Computed values

| Formula | Space group | Case | Theory | Result |
|---|---|---|---|---|
| tetragonal In2AgPS2 | I-4m2 | - | GGA-PBEsol | lowest zone-center optical phonon frequency (negative if imaginary) 38.06 cm⁻¹; average lattice thermal conductivity at 300 K 2.659 W m-1 K-1; κ_ph(300 K) perpendicular to the c axis 3.283 W m-1 K-1; lattice thermal conductivity (κ_xx + κ_yy + κ_zz)/3 at 300 K with one isotope per element 2.667 W m-1 K-1 |
| kawazulite (Bi2Te2Se) | - | +1.5% [1-100] uniaxial strain | rVV10 | lowest zone-center optical phonon frequency (negative if imaginary) 36.35 cm⁻¹ |
| orthorhombic Hg5SeTe4 | Imm2 | - | PET-OMat-S (machine-learned potential) | lowest zone-center optical phonon frequency (negative if imaginary) 19.49 cm⁻¹ |
| NbPt2 | Immm | -1.6% biaxial strain in the (001) plane | SOGGA11 | lowest zone-center optical phonon frequency (negative if imaginary) 108.6 cm⁻¹ |